| Compound | System | Theory | Remark | Result |
|---|---|---|---|---|
| non-crystalline Zr₂Al₂O₇ | reaction Zr-O + NH3 → Zr-NH2 + H-O of one molecule with one Zr-O bond, at one 2.17 Å bond picked for a low transition state, with the attacked Zr bonded to 7 O, and the leaving O to 1 Al and 2 Zr at angles of 99° and 138° to the bond | r2SCAN+rVV10 | barely checked against measurements; a learned potential made the glass; probably about 0.2 eV too low, to judge by coupled cluster on molecules; the search is unsure in glasses with a metal; the attacked bond doesn't fully break | energy of the transition state with respect to the separated reactants (free molecule and glass) 1.03 eV; E_act with respect to the molecule's most favorable state next to the bond 1.27 eV |
| clean Si(111)-2×2 with adatoms | reaction Sb(CH3)3(g) → Sb(CH3)2* + CH3* (dissociative adsorption; Sb(CH3)2 goes to the Si rest atom and CH3 to the Si adatom) at an adatom and the nearest rest atom (bare Si and bare Si), 1.54 nm² cell | rev-vdW-DF2//r2SCAN+rVV10 | r2SCAN+rVV10 missed its lab check on barriers; a spin crossing wasn't calculated; the path was followed in a higher electronic state | transition-state energy relative to the separated reactants -0.09 eV; reverse barrier 2.27 eV |